When the NH3-facilitated reaction of water with Si(SiH3)2(OH)-SiH3 (a silicon cluster model) that breaks the Si–Si bond in aqueous solution (3 further explicit waters, etchant at 1 mol/L, associative path) is calculated with B3LYP-D4/C-PCM (remark: this method missed its lab check; rough, as its top isn't a saddle), the increase in Gibbs energy at 25 °C across the pair of points setting the barrier in ωB97M-V is 87.6 kJ/mol.
We ran LAK + a wind-force scattering model on a single Pt self-diffusion hop by the vacancy mechanism in tetragonal Pt2Si (space group I4/mmm) (2.79 Å jump with fractional vector -0.5, 0.5, 0) (remark: the same calculation in r2SCAN missed its lab check; the scattering model may not suit this case; its sign is often wrong in transition metals; the jump passes through an intermediate minimum) and found that its wind effective charge–resistivity product K for current along the hop direction (negative if the atom is pushed with the electrons) is -115 μΩ-cm.